Relaxed structures from a DFT study of a Ga vacancy near the interface of HfO2 on GaN(0001)

They can include metastable forms and reference structures, such as a clean host or a free molecule. Learned potentials proposed many of the starting structures, and made any amorphous part.

A periodic cell (Ga74H4Hf36N75O73, charge +4, net moment 1 μB), relaxed in r2SCAN:
262
Lattice="11.4785 0 0 -0.4415 11.47 0 0.3635 -0.1144 23.3649" pbc="T T T"
N 6.746 0.579 0.049
N 9.041 2.831 0.081
N 5.8 3.603 0.105
N 10.258 8.012 0.111
N 1.004 10.426 0.111
N 0.584 1.815 0.153
N 7.013 8.79 0.168
N 4.171 9.542 0.179
N 3.698 1.189 0.335
N 8.089 5.8 0.313
N 4.949 6.609 0.329
N 9.348 11.108 0.253
N 11.242 4.987 0.378
Ga 8.805 9.265 0.691
Ga 8.517 1.046 0.759
Ga 5.439 1.816 0.846
Ga 10.805 3.096 0.846
Ga 7.632 3.96 0.817
Ga 0.298 8.835 0.837
Ga 5.889 10.242 0.809
Ga 2.818 10.781 0.782
Ga 0.084 0.157 0.939
Ga 2.213 2.224 0.936
Ga 9.877 6.307 0.889
Ga 4.776 4.882 0.982
Ga 6.789 7.073 1.004
Ga 3.936 7.963 1.137
N 8.505 0.913 2.716
N 0.537 8.554 2.712
N 8.917 9.287 2.695
N 0.097 0.111 2.838
N 5.421 1.689 2.775
N 2.308 2.43 2.809
N 10.709 3.165 2.79
N 7.614 3.957 2.769
N 4.507 4.732 2.834
N 9.813 6.237 2.806
N 5.853 10.115 2.774
N 2.757 10.831 2.752
N 6.719 7.01 2.896
N 3.615 7.801 2.934
N 1.415 5.483 3.039
Ga 6.756 0.412 3.425
Ga 3.665 1.136 3.425
Ga 8.939 2.666 3.437
Ga 10.22 8.034 3.434
Ga 9.341 11.062 3.413
Ga 0.522 1.904 3.49
Ga 5.872 3.435 3.469
Ga 2.762 4.184 3.474
Ga 11.092 4.936 3.469
Ga 8.056 5.72 3.489
Ga 1.826 7.304 3.47
Ga 7.172 8.831 3.453
Ga 4.1 9.64 3.497
Ga 1.01 10.33 3.457
Ga 4.962 6.502 3.55
N 6.737 0.351 5.358
N 3.634 1.107 5.354
N 0.534 1.875 5.404
N 8.939 2.635 5.38
N 5.848 3.415 5.385
N 2.747 4.171 5.402
N 11.12 4.928 5.41
N 8.047 5.703 5.413
N 4.949 6.475 5.444
N 1.842 7.239 5.401
N 10.242 8 5.369
N 7.166 8.769 5.386
N 4.081 9.536 5.407
N 0.98 10.278 5.382
N 9.359 11.04 5.355
Ga 11.558 0.081 6.026
Ga 8.494 0.845 6.033
Ga 5.409 1.61 6.002
Ga 2.306 2.369 6.024
Ga 7.621 3.907 6.042
Ga 4.521 4.676 6.045
Ga 5.853 10.041 6.045
Ga 2.743 10.798 6.038
Ga 10.691 3.143 6.075
Ga 1.407 5.441 6.055
Ga 9.81 6.217 6.062
Ga 6.729 6.99 6.067
Ga 3.614 7.752 6.058
Ga 0.511 8.503 6.059
Ga 8.922 9.27 6.057
N 5.41 1.565 7.921
N 2.305 2.34 7.947
N 11.56 0.06 7.964
N 8.493 0.797 7.972
N 10.701 3.119 8.027
N 7.62 3.87 7.971
N 4.52 4.645 7.962
N 1.406 5.405 7.998
N 9.805 6.179 8.004
N 6.709 6.953 8.003
N 3.6 7.703 7.99
N 0.504 8.456 7.994
N 8.919 9.232 7.997
N 5.833 9.988 7.972
N 2.736 10.754 7.963
Ga 6.719 0.291 8.611
Ga 3.649 1.074 8.565
Ga 0.559 1.82 8.633
Ga 8.922 2.569 8.613
Ga 5.84 3.341 8.558
Ga 2.757 4.117 8.571
Ga 8.03 5.663 8.62
Ga 4.933 6.429 8.624
Ga 1.837 7.191 8.637
Ga 4.071 9.486 8.618
Ga 0.959 10.251 8.589
Ga 11.118 4.915 8.676
Ga 10.214 7.956 8.686
Ga 7.155 8.739 8.673
Ga 9.376 11 8.662
N 6.719 0.245 10.544
N 3.671 1.046 10.477
N 5.843 3.296 10.47
N 2.79 4.07 10.494
N 0.951 10.22 10.513
N 0.588 1.798 10.604
N 8.92 2.516 10.572
N 7.999 5.624 10.556
N 4.897 6.399 10.577
N 1.81 7.146 10.603
N 10.197 7.92 10.638
N 7.136 8.721 10.617
N 4.048 9.453 10.561
N 9.394 10.969 10.616
N 11.121 4.893 10.678
Ga 2.4 2.303 11.143
Ga 10.692 3.065 11.109
Ga 7.577 3.816 11.069
Ga 4.552 4.568 11.123
Ga 1.489 5.303 11.143
Ga 0.484 8.471 11.149
Ga 2.724 10.752 11.073
Ga 8.459 0.7 11.18
Ga 5.423 1.539 11.178
Ga 6.69 6.931 11.157
Ga 3.574 7.692 11.189
Ga 11.594 -0.004 11.255
Ga 9.715 6.155 11.327
Ga 5.784 9.981 11.278
Ga 8.893 9.202 11.381
O 7.536 3.644 12.931
O 4.841 4.192 12.938
O 2.092 5.22 12.95
H 8.859 9.29 12.932
O 2.503 11.005 12.856
O 5.399 1.283 12.974
O 2.544 2.367 13.035
O 10.604 2.785 12.955
O 6.41 6.856 12.991
O 0.635 8.568 13.029
O 0.339 0.011 13.134
O 8.311 0.572 13.101
O 9.236 6.21 13.1
O 3.366 7.841 13.075
O 5.632 9.928 13.134
Hf 8.818 2.411 13.916
Hf 1.547 6.972 13.901
Hf 0.699 1.854 13.95
Hf 3.96 0.757 14.143
Hf 6.459 5.067 14.062
Hf 5.099 7.961 14.167
Hf 3.366 4.246 14.312
Hf 1.253 10.134 14.319
O 4.714 5.982 14.618
Hf 6.88 10.966 14.581
O 11.451 5.889 14.664
O 6.785 8.89 14.924
Hf 9.458 6.089 15.02
O 1.916 0.738 15.146
O 8.928 4.04 15.102
O 3.121 10.34 15.119
O 1.512 3.294 15.174
O 10.46 1.729 15.332
O 2.428 5.79 15.431
O 5.594 0.296 15.535
O 4.016 2.436 15.468
O 1.499 8.169 15.526
O 7.778 1.646 15.564
O 7.454 6.305 15.617
O 6.046 4.022 15.753
O -0.129 10.047 15.779
O 8.516 10.534 15.821
O 4.272 8.27 16.123
Hf 0.703 4.804 16.273
O 9.706 7.816 16.261
Hf 10.621 0.016 16.555
Hf 7.784 8.606 16.591
Hf 6.002 2.128 16.655
Hf 4.204 10.278 16.801
Hf 9.316 3.043 16.934
O 10.034 5.145 16.877
Hf 2.458 2.029 16.965
Hf 2.963 7.029 16.98
O 6.242 10.018 17.082
Hf 0.021 8.477 17.169
O 2.411 4.152 17.35
O 4.619 5.724 17.28
Hf 6.664 5.34 17.37
O 0.775 0.996 17.478
O 0.757 6.429 17.487
O 7.487 3.35 17.615
O 11.429 3.429 17.552
O 3.504 0.34 17.655
O 6.784 7.35 17.918
O 9.734 1.254 17.98
O 2.012 8.714 17.964
O 4.395 2.652 18.122
O 10.593 10.071 18.153
O 6.069 0.756 18.345
O 8.176 9.331 18.631
Hf 3.816 4.56 18.694
Hf 10.574 5.513 18.812
O 8.528 5.755 18.833
O 4.403 9.64 18.795
Hf 11.401 2.016 19.036
O 3.116 6.598 19.137
Hf 6.365 10.378 19.067
O 5.876 4.728 19.218
O 10.679 7.52 19.16
O 2.046 2.371 19.252
O 9.89 3.531 19.394
Hf 4.262 0.937 19.533
Hf 7.797 7.402 19.698
Hf 2.913 8.71 19.747
Hf 9.617 10.259 19.886
O 1.302 4.911 20.175
O 8.332 -0.057 20.345
O 11.313 0.43 20.338
O 2.339 10.554 20.265
O 6.337 8.773 20.388
O 5.428 2.284 20.748
O 5.197 11.29 20.689
O 3.85 4.398 20.855
O 9.008 8.513 20.939
O 1.377 7.731 21.028
Hf 6.024 4.189 21.082
O 10.146 5.67 21.134
O 11.502 2.828 21.197
Hf 1.976 3.11 21.157
O 7.791 3.119 21.17
Hf 2.511 6.072 21.221
O 11.157 9.687 21.195
Hf 7.015 1.084 21.342
O 2.876 1.321 21.344
O 6.776 6.313 21.254
O 3.91 7.627 21.334
Hf 10.849 7.676 21.252
Hf 9.725 3.73 21.371
Hf 0.986 11.23 21.464
Hf 5.738 7.952 22.024
H 9.785 11.032 22.602
H 3.958 1.125 22.676
H 8.347 5.861 22.675
N 2.247 4.56 22.93
N 1.188 5.288 23.153

A periodic cell (Ga74H4Hf36N75O73, charge +4, net moment 1 μB), relaxed in r2SCAN:
262
Lattice="11.4785 0 0 -0.4415 11.47 0 0.3635 -0.1144 23.3649" pbc="T T T"
N 6.819 0.535 0.036
N 5.967 3.567 0.037
N 0.781 2 0.111
N 10.264 8.033 0.078
N 0.995 10.382 0.122
N 9.232 2.883 0.163
N 6.991 8.764 0.163
N 4.117 9.409 0.209
N 9.425 11.15 0.185
N 3.794 1.113 0.317
N 4.879 6.55 0.326
N 8.141 5.814 0.351
N 0.155 5.237 0.539
N 1.749 6.97 0.626
Ga 8.822 9.28 0.625
Ga 4.601 4.71 0.724
Ga 0.186 0.25 0.827
Ga 8.598 1.06 0.75
Ga 5.532 1.806 0.807
Ga 7.693 3.982 0.826
Ga 0.465 8.628 0.815
Ga 5.861 10.182 0.814
Ga 2.838 10.741 0.761
Ga 2.453 2.374 0.938
Ga 11.017 3.285 0.915
Ga 9.93 6.331 0.898
Ga 6.722 7.023 0.977
Ga 3.6 7.739 1.109
N 1.167 5.837 1.269
N 8.916 9.344 2.648
N 0.122 0.197 2.749
N 8.535 0.964 2.695
N 5.453 1.722 2.742
N 4.514 4.746 2.703
N 1.365 5.627 2.655
N 2.77 10.86 2.733
N 2.355 2.472 2.816
N 10.77 3.238 2.821
N 7.65 3.994 2.768
N 9.827 6.304 2.815
N 0.514 8.62 2.757
N 5.859 10.156 2.761
N 6.726 7.038 2.872
N 3.627 7.825 2.969
Ga 9.377 11.111 3.349
Ga 6.78 0.451 3.39
Ga 3.701 1.159 3.397
Ga 8.974 2.715 3.409
Ga 5.871 3.493 3.397
Ga 2.792 4.255 3.379
Ga 10.221 8.115 3.415
Ga 7.179 8.861 3.401
Ga 4.111 9.643 3.448
Ga 1.003 10.39 3.402
Ga 0.573 1.944 3.459
Ga 11.095 5.017 3.474
Ga 8.064 5.769 3.461
Ga 4.964 6.507 3.467
Ga 1.829 7.402 3.486
N 6.753 0.41 5.33
N 3.653 1.165 5.332
N 5.85 3.474 5.335
N 2.731 4.26 5.312
N 7.171 8.823 5.35
N 0.985 10.342 5.346
N 9.374 11.098 5.307
N 0.545 1.929 5.378
N 8.949 2.697 5.355
N 11.138 5 5.389
N 8.056 5.758 5.392
N 4.958 6.515 5.391
N 1.835 7.287 5.391
N 10.236 8.063 5.357
N 4.087 9.591 5.376
Ga 0.089 0.134 5.983
Ga 8.512 0.904 5.988
Ga 5.427 1.676 5.959
Ga 2.32 2.441 5.954
Ga 10.7 3.203 6.027
Ga 7.619 3.967 5.999
Ga 4.52 4.733 5.983
Ga 1.414 5.504 6.032
Ga 9.809 6.287 6.033
Ga 6.727 7.043 6.015
Ga 3.628 7.8 5.994
Ga 0.508 8.569 6.018
Ga 8.921 9.334 6.016
Ga 5.857 10.097 5.993
Ga 2.752 10.85 5.988
N 11.56 0.113 7.926
N 8.5 0.872 7.939
N 5.418 1.648 7.895
N 2.304 2.412 7.891
N 7.614 3.947 7.943
N 4.513 4.707 7.915
N 3.6 7.766 7.939
N 5.837 10.061 7.934
N 2.739 10.814 7.925
N 10.689 3.182 7.986
N 1.401 5.466 7.973
N 9.798 6.252 7.98
N 6.707 7.02 7.967
N 0.5 8.518 7.958
N 8.92 9.302 7.967
Ga 3.647 1.139 8.49
Ga 5.841 3.427 8.531
Ga 2.756 4.182 8.52
Ga 0.963 10.305 8.538
Ga 6.726 0.365 8.556
Ga 0.549 1.879 8.551
Ga 8.908 2.649 8.581
Ga 11.101 4.977 8.621
Ga 8.027 5.737 8.593
Ga 4.928 6.497 8.562
Ga 1.839 7.262 8.58
Ga 7.156 8.808 8.619
Ga 4.077 9.542 8.558
Ga 9.373 11.07 8.618
Ga 10.216 8.028 8.654
N 3.656 1.117 10.413
N 6.72 0.342 10.5
N 0.56 1.842 10.523
N 5.84 3.411 10.471
N 2.772 4.14 10.454
N 7.994 5.721 10.549
N 4.885 6.477 10.519
N 1.804 7.211 10.55
N 4.061 9.511 10.516
N 0.962 10.261 10.472
N 8.889 2.616 10.561
N 11.082 4.95 10.619
N 10.197 8.001 10.624
N 7.135 8.806 10.572
N 9.384 11.049 10.581
Ga 2.351 2.355 11.025
Ga 10.687 3.119 11.049
Ga 1.435 5.376 11.042
Ga 2.733 10.813 10.986
Ga 8.461 0.796 11.147
Ga 5.406 1.631 11.086
Ga 7.571 3.929 11.101
Ga 4.526 4.67 11.074
Ga 6.666 7.022 11.102
Ga 3.56 7.752 11.149
Ga 0.492 8.521 11.136
Ga 11.6 0.036 11.179
Ga 5.795 10.076 11.193
Ga 9.717 6.236 11.3
Ga 8.886 9.286 11.341
O 2.611 10.99 12.795
O 5.345 1.519 12.89
O 2.4 2.385 12.93
O 10.615 2.741 12.885
O 1.84 5.21 12.88
O 6.333 7.003 12.934
H 8.813 9.411 12.896
O 7.576 3.879 13.017
O 4.673 4.45 12.964
O 3.352 7.847 13.046
O 0.675 8.545 13.043
O 8.35 0.708 13.08
O 9.359 6.269 13.113
O 5.663 10.124 13.078
O -0.023 11.384 13.058
Hf 8.842 2.567 13.892
Hf 1.545 6.946 13.915
Hf 0.565 1.708 13.96
Hf 3.058 3.97 14.049
Hf 4.082 0.701 14.07
Hf 6.289 5.259 14.104
Hf 5.143 8.28 14.051
Hf 1.386 10.123 14.266
Hf 7.07 11.017 14.561
O 4.772 6.355 14.813
O 11.459 6.041 14.899
O 6.909 8.98 14.851
O 2.039 0.69 15.049
Hf 9.41 6.057 15.017
O 3.28 10.296 15.067
O 10.485 1.474 15.245
O 1.364 3.169 15.181
O 9.529 3.958 15.178
O 4.02 2.45 15.328
O 2.461 5.533 15.326
O 5.734 0.333 15.425
O 7.423 6.335 15.515
O 7.907 1.72 15.588
O 1.74 8.026 15.626
O 6.341 3.965 15.679
O 0.009 9.974 15.722
O 8.577 10.526 15.856
O 4.558 8.445 16.079
O 9.637 7.772 16.223
Hf 0.711 4.758 16.338
Hf 3.622 6.773 16.483
Hf 5.968 2.145 16.561
Hf 7.769 8.54 16.609
Hf 10.262 11.357 16.587
Hf 2.528 1.961 16.847
Hf 4.332 10.388 16.832
Hf 9.155 2.816 16.989
O 4.774 5.312 17.137
Hf 0.075 8.343 17.051
O 6.322 9.971 17.14
O 8.938 5.04 17.226
O 0.814 1.105 17.423
O 2.25 4.001 17.399
O 11.083 3.568 17.524
Hf 6.799 5.138 17.527
O 3.445 0.319 17.649
O 0.112 6.228 17.633
O 7.323 3.06 17.833
O 4.437 2.695 17.949
O 9.825 1.143 18.006
O 7.002 7.139 17.976
O 5.914 0.585 18.147
O 10.499 9.904 18.069
O 1.476 8.757 18.345
O 3.099 6.522 18.506
Hf 3.653 4.533 18.745
O 8.11 9.278 18.709
O 4.29 9.474 18.679
Hf 10.088 5.261 18.797
Hf 11.534 1.984 19.082
Hf 6.306 10.297 19.143
O 5.575 4.832 19.347
Hf 4.343 1.162 19.436
O 2.286 2.352 19.361
O 9.873 7.187 19.375
O 9.913 3.295 19.518
O 8.035 5.255 19.574
Hf 2.908 8.322 19.552
Hf 7.79 7.393 19.856
Hf 9.602 10.219 19.853
O 8.263 -0.088 20.325
O 11.391 0.378 20.318
O 6.205 8.674 20.408
O 5.595 -0.092 20.591
O 5.486 2.474 20.655
O 2.919 4.53 20.735
O 11.295 9.415 20.822
Hf 6.627 4.334 20.898
O 2.605 9.702 20.921
O 1.196 7.006 20.965
O 0.35 3 21.055
O 8.942 8.66 21.116
O 2.948 0.894 21.194
O 8.027 2.889 21.21
O 10.207 5.457 21.327
O 3.86 7.252 21.279
Hf 10.708 7.539 21.282
Hf 7.002 1.083 21.366
Hf 1.171 10.777 21.416
Hf 2.227 2.739 21.493
Hf 9.944 3.539 21.52
O 6.793 6.361 21.461
Hf 2.508 6.054 21.986
Hf 5.612 7.962 22.157
H 9.802 11.119 22.532
H 4.086 0.987 22.662
H 8.43 5.852 22.712
O 3.266 3.861 23.267

A periodic cell (Ga74H4Hf36N75O73, charge +4, net moment 1 μB), relaxed in r2SCAN:
262
Lattice="11.4785 0 0 -0.4415 11.47 0 0.3635 -0.1144 23.3649" pbc="T T T"
N 6.805 0.491 0.041
N 0.77 1.918 0.123
N 9.193 2.819 0.147
N 5.97 3.477 0.06
N 10.182 8.022 0.072
N 0.969 10.33 0.131
N 1.031 5.712 0.185
N 4.791 6.466 0.212
N 6.961 8.724 0.174
N 4.111 9.37 0.19
N 9.397 11.109 0.207
N 3.79 0.997 0.351
N 8.093 5.768 0.356
N 1.467 6.979 0.368
N -0.094 5.219 0.527
Ga 8.777 9.259 0.643
Ga 4.571 4.609 0.71
Ga 8.568 1.014 0.761
Ga 5.508 1.734 0.836
Ga 7.674 3.921 0.834
Ga 0.374 8.601 0.834
Ga 5.839 10.161 0.822
Ga 2.808 10.662 0.783
Ga 0.16 0.183 0.855
Ga 10.963 3.158 0.884
Ga 2.446 2.248 0.973
Ga 9.826 6.373 0.976
Ga 6.663 6.964 0.957
Ga 3.642 7.712 1.053
N 8.51 0.92 2.707
N 4.496 4.677 2.698
N 8.883 9.3 2.665
N 2.739 10.792 2.75
N 0.095 0.145 2.772
N 5.43 1.663 2.768
N 2.344 2.393 2.846
N 10.749 3.199 2.792
N 7.632 3.949 2.778
N 0.48 8.566 2.77
N 5.826 10.106 2.764
N 9.779 6.27 2.873
N 6.67 6.987 2.852
N 3.57 7.757 2.903
N 1.409 5.476 3.084
Ga 6.759 0.399 3.406
Ga 3.681 1.089 3.422
Ga 8.956 2.675 3.414
Ga 5.853 3.441 3.402
Ga 2.787 4.172 3.44
Ga 7.143 8.808 3.401
Ga 4.076 9.575 3.444
Ga 0.975 10.332 3.423
Ga 9.348 11.068 3.366
Ga 0.553 1.903 3.468
Ga 11.079 4.97 3.493
Ga 8.017 5.725 3.479
Ga 4.912 6.438 3.457
Ga 1.784 7.316 3.48
Ga 10.189 8.078 3.451
N 6.734 0.364 5.343
N 5.836 3.43 5.343
N 7.146 8.778 5.35
N 9.351 11.059 5.321
N 3.636 1.108 5.354
N 0.522 1.892 5.388
N 8.932 2.655 5.36
N 2.736 4.187 5.382
N 11.095 4.953 5.427
N 8.02 5.721 5.406
N 4.925 6.473 5.381
N 1.815 7.258 5.411
N 10.213 8.028 5.383
N 4.066 9.534 5.37
N 0.962 10.301 5.363
Ga 11.546 0.097 5.993
Ga 8.492 0.866 5.998
Ga 5.408 1.634 5.969
Ga 2.302 2.382 5.981
Ga 10.677 3.161 6.048
Ga 7.601 3.925 6.006
Ga 4.512 4.688 6.005
Ga 1.394 5.457 6.029
Ga 9.778 6.247 6.045
Ga 6.693 7.005 6.019
Ga 3.602 7.754 6.007
Ga 0.488 8.53 6.035
Ga 8.894 9.298 6.027
Ga 5.833 10.053 5.995
Ga 2.733 10.797 5.997
N 11.543 0.084 7.935
N 8.485 0.845 7.949
N 5.404 1.619 7.904
N 2.286 2.372 7.914
N 4.505 4.681 7.933
N 5.818 10.033 7.935
N 2.725 10.779 7.933
N 10.673 3.148 8.005
N 7.601 3.918 7.951
N 1.385 5.436 7.98
N 9.776 6.226 7.991
N 6.686 6.995 7.97
N 3.585 7.736 7.95
N 0.483 8.491 7.975
N 8.9 9.277 7.975
Ga 3.635 1.105 8.499
Ga 5.829 3.398 8.539
Ga 2.74 4.152 8.52
Ga 0.947 10.28 8.547
Ga 6.712 0.336 8.56
Ga 0.533 1.848 8.569
Ga 8.892 2.621 8.593
Ga 11.084 4.951 8.621
Ga 8.006 5.711 8.596
Ga 4.912 6.47 8.573
Ga 1.822 7.231 8.586
Ga 7.138 8.783 8.622
Ga 4.063 9.513 8.568
Ga 9.357 11.043 8.628
Ga 10.196 8.002 8.658
N 3.648 1.096 10.421
N 6.712 0.327 10.504
N 0.551 1.825 10.538
N 5.828 3.394 10.476
N 2.762 4.121 10.457
N 4.875 6.463 10.527
N 4.053 9.497 10.524
N 0.95 10.251 10.479
N 8.877 2.601 10.574
N 11.068 4.935 10.62
N 7.978 5.707 10.551
N 1.793 7.195 10.56
N 10.183 7.985 10.625
N 7.124 8.795 10.572
N 9.374 11.034 10.591
Ga 2.344 2.338 11.03
Ga 1.422 5.357 11.037
Ga 2.722 10.796 10.995
Ga 5.398 1.614 11.088
Ga 10.679 3.105 11.052
Ga 7.556 3.916 11.101
Ga 4.515 4.655 11.073
Ga 6.655 7.014 11.101
Ga 0.477 8.51 11.13
Ga 11.589 0.022 11.196
Ga 8.452 0.781 11.155
Ga 3.552 7.739 11.152
Ga 5.788 10.066 11.197
Ga 9.704 6.221 11.297
Ga 8.875 9.27 11.346
O 2.603 10.999 12.802
O 5.347 1.534 12.891
O 2.411 2.384 12.939
O 10.62 2.751 12.892
O 1.83 5.203 12.873
O 6.335 7.04 12.934
H 8.808 9.392 12.9
O 7.565 3.89 13.014
O 4.671 4.474 12.967
O 3.353 7.862 13.047
O 0.664 8.563 13.03
O 8.354 0.719 13.089
O 9.343 6.271 13.108
O 5.664 10.149 13.082
O -0.029 11.398 13.071
Hf 8.84 2.59 13.881
Hf 1.541 6.96 13.878
Hf 0.572 1.719 13.968
Hf 3.056 3.988 14.047
Hf 4.07 0.729 14.067
Hf 6.288 5.293 14.087
Hf 5.146 8.318 14.053
Hf 1.397 10.119 14.276
Hf 7.074 11.053 14.58
O 4.783 6.4 14.809
O 11.461 6.06 14.887
O 6.92 9.012 14.852
Hf 9.415 6.084 15.013
O 2.04 0.707 15.065
O 3.298 10.326 15.067
O 1.372 3.196 15.184
O 9.522 3.983 15.162
O 10.497 1.521 15.27
O 4.023 2.483 15.324
O 2.466 5.574 15.307
O 5.732 0.381 15.423
O 7.427 6.347 15.517
O 7.916 1.746 15.584
O 1.728 8.083 15.558
O 6.339 4.003 15.664
O -0.006 10.015 15.708
O 8.607 10.57 15.855
O 4.568 8.489 16.096
O 9.647 7.813 16.201
Hf 0.727 4.798 16.329
Hf 3.619 6.82 16.468
Hf 10.728 -0.061 16.607
Hf 5.986 2.191 16.555
Hf 7.8 8.61 16.602
Hf 2.547 2.003 16.849
Hf 4.356 10.442 16.825
Hf 9.188 2.849 16.97
Hf 0.086 8.392 17.022
O 4.793 5.375 17.115
O 6.356 10.055 17.117
O 8.985 5.093 17.207
O 0.838 1.154 17.445
O 2.273 4.051 17.39
O 11.102 3.614 17.527
Hf 6.837 5.202 17.476
O 0.15 6.283 17.62
O 3.482 0.375 17.655
O 7.359 3.127 17.806
O 4.458 2.751 17.939
O 9.85 1.196 18.026
O 7.037 7.206 17.96
O 5.955 0.665 18.146
O 10.546 9.95 18.081
O 1.578 8.883 18.181
O 3.116 6.587 18.494
Hf 3.696 4.591 18.712
O 8.153 9.36 18.688
O 4.375 9.567 18.691
Hf 10.123 5.311 18.79
Hf 11.591 2.058 19.108
Hf 6.358 10.395 19.13
O 5.626 4.897 19.296
Hf 4.378 1.224 19.441
O 2.309 2.42 19.371
O 9.918 7.248 19.36
O 8.082 5.32 19.544
Hf 2.931 8.45 19.475
O 9.991 3.37 19.562
Hf 7.842 7.464 19.824
Hf 9.636 10.3 19.854
O 8.3 -0.004 20.342
O 11.43 0.452 20.336
O 6.312 8.785 20.421
O 5.638 -0.013 20.593
O 5.532 2.546 20.626
O 3.052 4.575 20.744
Hf 6.673 4.394 20.839
O 1.254 7.093 20.837
O 11.322 9.491 20.833
O 2.586 9.809 20.851
O 0.408 3.085 21.122
O 3.991 7.428 21.096
O 8.987 8.724 21.096
O 2.991 0.964 21.208
O 8.07 2.968 21.19
O 10.234 5.536 21.332
Hf 10.741 7.602 21.263
Hf 7.027 1.161 21.395
O 6.842 6.416 21.427
Hf 1.173 10.864 21.447
Hf 2.299 2.804 21.533
Hf 9.989 3.61 21.554
Hf 2.661 6.216 21.797
Hf 5.683 8.004 22.106
H 9.773 11.066 22.555
H 4.077 0.907 22.696
H 8.43 5.832 22.718
O 3.363 3.625 23.275
